Computed values

With DD-RSH-CAM, we obtain for a zinc-for-tantalum substitution in B-tantalum(V) oxide a nearest-neighbour distance dNN of Zn (neighbour: O), charge -2 of 1.99 angstrom, a Δr(Zn) from the lattice site, q = -2 of 0.14 angstrom, a nearest-neighbour distance dNN of Zn (neighbour: O), charge -3 of 1.95 angstrom and a Δr(Zn) from the lattice site, q = -3 of 0.05 angstrom.
With hybrid DFT (HSE06), we obtain for a zinc-for-zirconium substitution in hafnium zirconate (P-1) (atomically ordered alloy) (remark: this charge state isn't settled) a nearest-neighbour distance dNN of Zn (neighbour: O), charge -2 of 2.00 angstrom and a Δr(Zn) from the lattice site, q = -2 of 0.13 angstrom.
Calculations on a zinc-for-barium substitution in tetragonal barium titanium oxide with hybrid DFT (HSE06) (remark: the perfect host is probably unstable at 0 K) yield a nearest-neighbour distance dNN of Zn (neighbour: O), charge 0 of 2.02 angstrom and a Δr(Zn) from the lattice site, q = 0 of 1.17 angstrom.
With DFT (r2SCAN), we obtain for a zinc-for-titanium substitution in anatase (titanium(IV) oxide) (remark: this charge state isn't settled) a nearest-neighbour distance dNN of Zn (neighbour: O), charge +4 of 1.88 angstrom, a Δr(Zn) from the lattice site, q = +4 of 0.32 angstrom, a nearest-neighbour distance dNN of Zn (neighbour: O), charge +3 of 1.90 angstrom, a Δr(Zn) from the lattice site, q = +3 of 0.23 angstrom, a nearest-neighbour distance dNN of Zn (neighbour: O), charge +1 of 1.86 angstrom and a Δr(Zn) from the lattice site, q = +1 of 0.57 angstrom.
With DD-RSH-CAM, we obtain for a zinc-for-tin substitution in rutile tin(IV) oxide a nearest-neighbour distance dNN of Zn (neighbour: O), charge +2 of 1.88 angstrom, a Δr(Zn) from the lattice site, q = +2 of 0.92 angstrom, a nearest-neighbour distance dNN of Zn (neighbour: O), charge 0 of 1.96 angstrom, a Δr(Zn) from the lattice site, q = 0 of 0.28 angstrom, a nearest-neighbour distance dNN of Zn (neighbour: O), charge -1 of 2.03 angstrom and a Δr(Zn) from the lattice site, q = -1 of 0.13 angstrom.
Calculations on a zinc-for-silicon substitution in α-quartz silicon(IV) oxide (P3221) with hybrid DFT (HSE06) (remark: this charge state isn't settled) yield a nearest-neighbour distance dNN of Zn (neighbour: O), charge +4 of 1.98 angstrom, a Δr(Zn) from the lattice site, q = +4 of 2.40 angstrom, a nearest-neighbour distance dNN of Zn (neighbour: O), charge +2 of 1.83 angstrom, a Δr(Zn) from the lattice site, q = +2 of 1.99 angstrom, a nearest-neighbour distance dNN of Zn (neighbour: O), charge +1 of 1.75 angstrom and a Δr(Zn) from the lattice site, q = +1 of 0.66 angstrom.
With DFT (r2SCAN), we obtain for a zinc-for-lithium substitution in ferroelectric lithium metaniobate (remark: this charge state isn't settled) a nearest-neighbour distance dNN of Zn (neighbour: O), charge 0 of 2.00 angstrom and a Δr(Zn) from the lattice site, q = 0 of 0.05 angstrom.
Calculations on a zinc-for-titanium substitution in macedonite (lead titanium oxide) with DD-RSH-CAM yield a nearest-neighbour distance dNN of Zn (neighbour: O), charge 0 of 1.98 angstrom, a Δr(Zn) from the lattice site, q = 0 of 0.14 angstrom, a nearest-neighbour distance dNN of Zn (neighbour: O), charge -1 of 1.99 angstrom, a Δr(Zn) from the lattice site, q = -1 of 0.02 angstrom, a nearest-neighbour distance dNN of Zn (neighbour: O), charge -2 of 1.94 angstrom and a Δr(Zn) from the lattice site, q = -2 of 0.18 angstrom.
Calculations on a zinc interstitial in rhombohedral yttrium oxide fluoride with hybrid DFT (HSE06) yield a nearest-neighbour distance dNN of Zn (neighbour: O), charge +2 of 1.91 angstrom.